Calculated properties

1. amorphous 3:1:1 indium-gallium-zinc oxide, Ga atom (bonded to 5 O; 3.46 Å from the defect) at interstitial H (charge -1; as H on metal; nearest metals Zn at 1.6 Å, In at 2.0 Å, In at 2.7 Å, Ga at 3.1 Å and In at 3.4 Å): r2SCAN (remark: such values missed their lab check; a learned potential made the glass; usually not the lowest form at this charge) ⁷¹Ga quadrupole coupling C_Q (eQV_zz/h) -10.6 MHz, η (EFG) 0.78
2. amorphous 2:1:2 indium-gallium-zinc oxide, Ga atom (bonded to 5 O at 1.88 to 2.05 Å), defect-free, quenched sample 6: r2SCAN (remark: such values missed their lab check; a learned potential made the glass) ⁷¹Ga quadrupole coupling C_Q (eQV_zz/h) -13.2 MHz, η (EFG) 0.76
3. amorphous In-Ga-Zn oxide (In:Ga:Zn = 1:4:1), Ga atom (bonded to 5 O at 1.82 to 2.27 Å), defect-free, quenched sample 4: HSE06 on r2SCAN geometries (remark: such values missed their lab check; a learned potential made the glass) ⁷¹Ga quadrupole coupling C_Q (eQV_zz/h) -21.4 MHz
4. amorphous Ga-Zn oxide (Ga:Zn = 1:2), Ga atom (with a share of the trapped electrons; neighbours O at 1.84, 1.89 and 1.96 Å; nearest metal Zn at 2.52 Å; 1.59 Å from the defect) at an O vacancy holding one H (charge -1; as H on metal; the missing O was bonded to 1 Ga and 2 Zn; nearest metals Zn at 1.4 Å, Ga at 1.6 Å, Zn at 2.3 Å, Zn at 3.2 Å and Zn at 3.3 Å): LAK on r2SCAN geometries (remark: such values missed their lab check; a learned potential made the glass; metals trap two of the electrons, and in HSE06 such forms are almost never as stable as charge +1) ⁷¹Ga quadrupole coupling C_Q (eQV_zz/h) -23.1 MHz, η (EFG) 0.77
5. Ga$_2$O$_3$ in the amorphous state, Ga atom (bonded to 4 O; 3.83 Å from the defect) at interstitial H (charge +1; as a hydroxyl; nearest metals Ga at 2.4 Å, Ga at 2.7 Å, Ga at 3.1 Å, Ga at 3.3 Å and Ga at 3.3 Å): r2SCAN (remark: such values missed their lab check; a learned potential made the glass) ⁷¹Ga quadrupole coupling C_Q (eQV_zz/h) -24.2 MHz, η (EFG) 0.70
6. amorphous 2:3:1 indium-gallium-zinc oxide, Ga atom (bonded to 4 O at 1.81 to 1.87 Å) (the higher in coupling of 2 such), defect-free, quenched sample 4: r2SCAN (remark: such values missed their lab check; a learned potential made the glass) ⁷¹Ga quadrupole coupling C_Q (eQV_zz/h) 19.6 MHz, η (EFG) 0.44
7. amorphous In-Ga oxide (In:Ga = 1:5), Ga atom (neighbours O at 1.90, 1.91, 1.93 and 1.94 Å; H at 1.71 Å; nearest metal Ga at 2.84 Å; 1.71 Å from the defect) at an O vacancy with one H 2.9 Å away (charge -1; as H on metal; the missing O was bonded to 4 Ga; the metals nearest to the vacant site are Ga at 1.4 Å, Ga at 1.5 Å, Ga at 2.4 Å, Ga at 3.5 Å and Ga at 3.8 Å): r2SCAN (remark: such values missed their lab check; a learned potential made the glass; metals trap two of the electrons, and in HSE06 such forms are almost never as stable as charge +1; the sign means little, as η is near 1) ⁷¹Ga quadrupole coupling C_Q (eQV_zz/h) -16.9 MHz, η (EFG) 0.90
8. amorphous ternary oxide containing indium and gallium in a mole ratio of 2 to 1, Ga atom (bonded to 5 O; 3.78 Å from the defect) at interstitial H (charge +1; as a hydroxyl; nearest metals Ga at 2.4 Å, In at 2.6 Å, Ga at 2.7 Å, In at 2.7 Å and Ga at 2.8 Å): r2SCAN (remark: such values missed their lab check; a learned potential made the glass) ⁷¹Ga quadrupole coupling C_Q (eQV_zz/h) 8.1 MHz, η (EFG) 0.83
9. amorphous ternary oxide containing gallium and zinc in a mole ratio of 2 to 1, Ga atom (bonded to 4 O at 1.83 to 1.87 Å) (the 2nd highest in coupling of 3 such), defect-free, quenched sample 6: r2SCAN (remark: such values missed their lab check; a learned potential made the glass) ⁷¹Ga quadrupole coupling C_Q (eQV_zz/h) -11.4 MHz, η (EFG) 0.64
10. amorphous 3:2:1 indium-gallium-zinc oxide, Ga atom (bonded to 4 O; to 5 O without the defect; 2.40 Å from the defect) at an O vacancy (charge +2; the missing O was bonded to 1 In and 2 Ga; nearest metals In at 2.2 Å, Ga at 2.4 Å, Ga at 3.2 Å, In at 3.7 Å and Ga at 3.8 Å): r2SCAN (remark: such values missed their lab check; a learned potential made the glass) ⁷¹Ga quadrupole coupling C_Q (eQV_zz/h) 22.5 MHz, η (EFG) 0.69
11. amorphous ternary oxide containing indium and gallium in a mole ratio of 1 to 2, Ga atom (bonded to 4 O at 1.81 to 1.89 Å), defect-free, quenched sample 7: HSE06 on r2SCAN geometries (remark: such values missed their lab check; a learned potential made the glass) ⁷¹Ga quadrupole coupling C_Q (eQV_zz/h) 20.9 MHz
12. amorphous ternary oxide containing indium and gallium in a mole ratio of 1 to 1, Ga atom (bonded to 5 O; 3.64 Å from the defect) at interstitial H (charge -1; as H on metal; nearest metals Ga at 1.5 Å, Ga at 2.6 Å, Ga at 2.9 Å, In at 2.9 Å and Ga at 3.0 Å): HSE06 on r2SCAN geometries (remark: such values missed their lab check; a learned potential made the glass; usually not the lowest form at this charge; includes a lasting rearrangement of the glass) ⁷¹Ga quadrupole coupling C_Q (eQV_zz/h) 21.4 MHz
13. amorphous Ga-Zn oxide (Ga:Zn = 5:1), Ga atom (with a share of the trapped electrons; neighbours O at 1.85, 1.97 and 2.01 Å; nearest metal Ga at 2.51 Å; 1.44 Å from the defect) at an O vacancy (charge 0; the missing O was bonded to 3 Ga; nearest metals Ga at 1.3 Å, Ga at 1.4 Å, Ga at 3.0 Å, Ga at 3.2 Å and Ga at 3.5 Å): r2SCAN (remark: such values missed their lab check; a learned potential made the glass; includes a lasting rearrangement of the glass) ⁷¹Ga quadrupole coupling C_Q (eQV_zz/h) 26.7 MHz, η (EFG) 0.81
14. amorphous 1:2:1 indium-gallium-zinc oxide, Ga atom (neighbours O at 1.84, 1.85, 1.87 and 1.90 Å; nearest metal Ga at 2.80 Å; 1.93 Å from the defect) at an O vacancy (charge +2; the missing O was bonded to 2 Ga and 1 Zn; nearest metals Ga at 1.9 Å, Zn at 2.3 Å, Ga at 2.6 Å, Zn at 3.2 Å and Zn at 3.2 Å): LAK on r2SCAN geometries (remark: such values missed their lab check; a learned potential made the glass) ⁷¹Ga quadrupole coupling C_Q (eQV_zz/h) 25.3 MHz, η (EFG) 0.48
15. amorphous ternary oxide containing gallium and zinc in a mole ratio of 1 to 1, Ga atom (bonded to 4 O; 3.54 Å from the defect) at interstitial H (charge +1; as a hydroxyl; nearest metals Ga at 2.4 Å, Zn at 2.4 Å, Ga at 3.0 Å, Zn at 3.1 Å and Zn at 3.5 Å): LAK on r2SCAN geometries (remark: such values missed their lab check; a learned potential made the glass) ⁷¹Ga quadrupole coupling C_Q (eQV_zz/h) 20.9 MHz
16. amorphous 1:3:6 indium-gallium-zinc oxide, Ga atom (bonded to 5 O; 2.12 Å from the defect) at an O vacancy (charge 0; the missing O was bonded to 1 Ga and 3 Zn; nearest metals Zn at 1.7 Å, Zn at 1.7 Å, Zn at 1.9 Å, Ga at 2.1 Å and Ga at 3.3 Å): HSE06 on r2SCAN geometries (remark: such values missed their lab check; a learned potential made the glass) ⁷¹Ga quadrupole coupling C_Q (eQV_zz/h) 17.9 MHz